First-principles data

formula, symmetry, case, theory, ΔE_sub [eV]
beta-AgMgSb, P4/nmm, "Si substituting for Sb, 1 in 8", DFT (PBE), 1.00